formula & symmetry & case & theory & remark & result & measured \\
\hline
monoclinic HfO2 & P21/c & In on Hf's site, net spin 2 μB at charge +1 and 1 μB at charge 0 & HISS & the same atoms are lower as another defect; the host itself traps this carrier about as well; this method missed its lab check & transition level above valence band (+1/0) 0.88 eV; transition level below conduction band (+1/0) 5.70 eV & - \\
Pb2ZrTiO6 & R3m & Mo on Pb's site, on the 3a site with 9 O neighbours at a mean 2.77 Å & hybrid DFT (HSE06) & a lower state may be missing; less sure for a partly filled d or f shell; the carriers may be the host's own; a charge may not be stable; the host's gap is unsure & transition level above valence band (-2/-4) 3.43 eV; transition level below conduction band (-2/-4) 0.50 eV & - \\
HfZrO4 & Pc & Cr on Hf's site, an ordered alloy, in its lowest form at each charge & DD-r²SCAN & not checked against measurements & transition level above valence band (0/-1) 1.82 eV; pressure coefficient of the transition level's height above the valence band (0/-1) 12 meV/GPa; pressure coefficient of the transition level's depth below the conduction band (0/-1) 2 meV/GPa & - \\
O_S + V_S (same atomic plane) in a free-standing 2H-MoS2 ML & - & - & r²SCAN+rVV10+SOC & such values missed their lab check & transition level above valence band (+1/0) -0.23 eV; transition level below conduction band (+1/0) 1.96 eV; transition level relative to the vacuum level (+1/0) -6.35 eV; transition level above valence band (0/-1) 1.53 eV; transition level below conduction band (0/-1) 0.20 eV; transition level relative to the vacuum level (0/-1) -4.60 eV & - \\
diamond cubic Si & - & substitutional Ag dopant, net magnetization 2 μB (q = +1), 1 μB (q = 0) & hybrid DFT (HSE06) & the spin is unsure & transition level above valence band (+1/0) 0.28 eV; transition level below conduction band (+1/0) 0.86 eV & Si (Fd-3m): defect level above the valence band 0.32 eV (for Ag, donor), defect level below the conduction band 0.79 eV (for Ag, donor) \\
wurtzite CdSe & P63mc & Se-site P & DD-RSH-CAM & spin-orbit coupling matters here, and is left out; a lower state may be missing; a charge may not be stable; this method missed its lab check & transition level above valence band (+1/0) 0.57 eV; transition level below conduction band (+1/0) 1.54 eV; transition level above valence band (0/-1) 0.75 eV; transition level below conduction band (0/-1) 1.35 eV & CdSe (P63mc): defect level above the valence band 120 meV, or 0.12 eV (for P, acceptor) \\
wurtzite AlN & P63mc & complex of an Al-site vacancy and Al-site Mg, charge-state-specific ground-state geometry & DFT (r2SCAN) & the spin is unsure; its two charges lie on unlike sites or axes; not checked against measurements & transition level above valence band (0/-1) 0.85 eV; pressure coefficient of the transition level's height above the valence band (0/-1) -11 meV/GPa; pressure coefficient of the transition level's depth below the conduction band (0/-1) 53 meV/GPa & - \\
GaAl7N8 & Cm & Ru in an interstitial position, atomically ordered alloy & hybrid DFT (HSE06) & a lower state may be missing; less sure for a partly filled d or f shell; the host's gap may be too narrow; this method missed its lab check & transition level above valence band (+3/+2) 0.53 eV; transition level below conduction band (+3/+2) 4.70 eV; transition level above valence band (+2/+1) 3.31 eV; transition level below conduction band (+2/+1) 1.92 eV; transition level above valence band (-1/-2) 4.73 eV; transition level below conduction band (-1/-2) 0.50 eV & - \\